Simulation summary

formula & space group & functional & remark & top zone-centre optical mode [cm^-1] \\
\hline
vanadium disilicide & Fddd & SevenNet-l3i5 (machine-learned potential) & without LO-TO splitting & 446 \\
Mo$_{5}$Nb$_{2}$Ti & I4/mmm & PET-OMAD-S (machine-learned potential) & without LO-TO splitting & 278 \\
L12 Ni3Pd & Pm-3m & DFT-HSE06 & without LO-TO splitting & 240 \\
Sc$_{2}$PC & R$\bar{3}$m & DFT-PBEsol & without LO-TO splitting & 532 \\